| Compound | Space group | Functional | Calculated band gap with SOC [eV] |
|---|---|---|---|
| Mg₂Pt₃In₂ | No. 166 | r²SCAN | 0.00 |